{"compound": "Ti3Zn2Ga", "space_group": "P4/mmm", "system": "+1.5% biaxial strain in the (001) plane, other dimensions held", "method": "PET-OMat-S (machine-learned potential)", "energy relative to the unstrained cell [meV/atom]": 4.670, "mean in-plane stress, positive in tension [GPa]": 3.107}
{"compound": "rhombohedral ZnHg₃Se₄", "space_group": "R3m", "system": "(112̄0) in-plane biaxial strain of -1%", "method": "r2SCAN", "energy relative to the unstrained cell [meV/atom]": 1.376, "mean in-plane stress, positive in tension [GPa]": -0.797}
{"compound": "monoclinic PdSeO₄", "space_group": "C2/c", "system": "under uniaxial strain of +1.2% in the [100] direction", "method": "PBEsol", "energy relative to the unstrained cell [meV/atom]": 0.119, "uniaxial stress, positive in tension [GPa]": 0.208}
{"compound": "monoclinic Ag₂GeS₃", "space_group": "Cc", "system": "under biaxial strain of +1% in the (010) plane, other dimensions fixed", "method": "PET-OMAD-S (machine-learned potential)", "energy relative to the unstrained cell [meV/atom]": 1.671, "mean in-plane stress, positive in tension [GPa]": 1.215}
{"compound": "monoclinic CuKH₂", "space_group": "C2/m", "system": "+3% [001] uniaxial strain, lateral dimensions fixed", "method": "PBEsol", "energy relative to the unstrained cell [meV/atom]": 1.629, "uniaxial stress, positive in tension [GPa]": 1.106}
{"compound": "Ba4O3", "space_group": "P-43m", "system": "+3.6% biaxial strain in the (111) plane", "method": "MACE-MPA-0 (machine-learned potential)", "energy relative to the unstrained cell [meV/atom]": 10.02, "mean in-plane stress, positive in tension [GPa]": 1.284}
{"compound": "Ti4Ni4In2BiSb", "space_group": "I-4", "system": "-1% biaxial strain in the (001) plane", "method": "PBEsol", "energy relative to the unstrained cell [meV/atom]": 2.762, "mean in-plane stress, positive in tension [GPa]": -2.616}
{"compound": "CuNbO3", "space_group": "C2/m", "system": "+2.4% biaxial strain in the (001) plane, other dimensions held", "method": "PET-OMAD-S+D3(BJ) (machine-learned potential)", "energy relative to the unstrained cell [meV/atom]": 5.667, "mean in-plane stress, positive in tension [GPa]": 2.596}
{"compound": "TiO₂(B)", "system": "+1% [010] uniaxial strain, lateral dimensions fixed", "method": "Buckingham (force field)", "energy relative to the unstrained cell [meV/atom]": 1.286, "uniaxial stress, positive in tension [GPa]": 3.385}
{"compound": "HfSiO4", "space_group": "I41/amd", "system": "-1% biaxial strain in the (100) plane", "method": "PET-MAD-S 1.6 (machine-learned potential)", "energy relative to the unstrained cell [meV/atom]": 3.933, "mean in-plane stress, positive in tension [GPa]": -5.923}
{"compound": "tetragonal Al₃InSb₄", "space_group": "I4̄2m", "system": "(100) in-plane biaxial strain of -2%", "method": "r2SCAN", "energy relative to the unstrained cell [meV/atom]": 6.505, "mean in-plane stress, positive in tension [GPa]": -1.733}
{"compound": "half-Heusler IrTiSb", "system": "under uniaxial strain of -1.2% in the [110] direction", "method": "PET-OMAD-S+D3(BJ) (machine-learned potential)", "energy relative to the unstrained cell [meV/atom]": 0.917, "uniaxial stress, positive in tension [GPa]": -1.403}
{"compound": "Ag2CdSiS4", "space_group": "Pmn21", "system": "+0.8% biaxial strain in the (010) plane", "method": "PET-OMAD-S+D3(BJ) (machine-learned potential)", "energy relative to the unstrained cell [meV/atom]": 0.496, "mean in-plane stress, positive in tension [GPa]": 0.510}
{"compound": "trigonal In₂Ca₂S₅", "space_group": "P3̄m1", "system": "under biaxial strain of +1.6% in the (0001) plane, other dimensions fixed", "method": "PET-MAD-S 1.6+D3(BJ) (machine-learned potential)", "energy relative to the unstrained cell [meV/atom]": 4.620, "mean in-plane stress, positive in tension [GPa]": 1.797}
{"compound": "KAgC2", "space_group": "P4/mmm", "system": "-2.25% biaxial strain in the (110) plane, other dimensions held", "method": "PBEsol", "energy relative to the unstrained cell [meV/atom]": 14.53, "mean in-plane stress, positive in tension [GPa]": -4.712}
{"compound": "rhombohedral Zn₃Cd₄S₆Se", "space_group": "R3m", "system": "(0001) in-plane biaxial strain of +0.5%", "method": "SevenNet-l3i5 (machine-learned potential)", "energy relative to the unstrained cell [meV/atom]": 0.344, "mean in-plane stress, positive in tension [GPa]": 0.457}